Computed values

r2SCAN gives a Ga atom (bonded to 4 O; 2.96 Å from the defect) at an O vacancy holding one H (charge +1; as H on metal; the missing O was bonded to 2 In and 1 Ga; nearest metals Ga at 2.0 Å, In at 2.1 Å, In at 2.7 Å, Ga at 3.0 Å and Zn at 3.3 Å) in amorphous InGaZnO4 of low density (5.53 g/cm³) (remark: such values missed their lab check; a learned potential made the glass) a ⁷¹Ga QCC (C_Q) of -14.0 MHz and an EFG asymmetry parameter η of 0.80.